{"compound": "Pd2B", "space_group": "Pnnm", "system": "Al-for-B substitution, sublattice concentration 1/8", "method": "vdW-DF2", "density of states within about 0.4 eV of the Fermi level [states/eV per atom]": 0.306}
{"compound": "La2Pd4NiSb3", "space_group": "P-4m2", "system": "neutral Pd monovacancy (site 2 of 3), 30 atoms/cell", "method": "HISS", "density of states within about 0.4 eV of the Fermi level [states/eV per atom]": 0.434}